First-principles data

Compound  Symmetry  Method  ρ [g/cm³]  E_hull (compound itself excluded from the hull) [meV per atom]  Atomization energy per atom [eV atom⁻¹]
CsC8P  C2/m, #12  r2SCAN+rVV10  2.99  95  6.63